- orthorhombic ordered Ta₀.₇₅Nb₀.₂₅N (Imm2, No. 44), under biaxial strain of +1% in the (010) plane: DFT (r2SCAN) cell length a 2.973 Å, b lattice parameter 11.50 Å, c 5.150 Å, density 13.04 g/cm³, average nearest-neighbour interatomic distance 2.234 Å, shortest bond length from Nb to its first coordination sphere 2.247 Å
- rhombohedral Ga₄In₃P₆As (R3m, No. 160), under biaxial strain of +3% in the (0001) plane: hybrid DFT (HSE06) cell length a 4.136 Å, c 68.11 Å, density 4.364 g/cm³, average nearest-neighbour interatomic distance 2.447 Å, shortest bond length from Ga to its first coordination sphere 2.363 Å, largest Ga–ligand distance in the first coordination shell 2.511 Å
- YAgO2 (P63/mmc): DFT-PBEsol cell length a 3.488 Å, c 12.25 Å, density 5.887 g/cm³, average nearest-neighbour interatomic distance 2.090 Å
- tetragonal HfRb₄Se₄ (I-42m, No. 121), under biaxial strain of +2.25% in the (001) plane: hybrid DFT (HSE06) cell length a 8.296 Å, density 2.926 g/cm³, average nearest-neighbour interatomic distance 2.898 Å, shortest bond length from Hf to its first coordination sphere 2.522 Å, largest Hf–ligand distance in the first coordination shell 2.522 Å